## Mg3Zn3Y4Mn2 (space group I4/mmm, No. 139)
DFT-LDA results
remark: doubtful: it includes the strain energy of another functional's geometry
energy of mixing from Mg3Y2Mn and Zn3Y2Mn in the P4/mmm structure: 30.44 meV/atom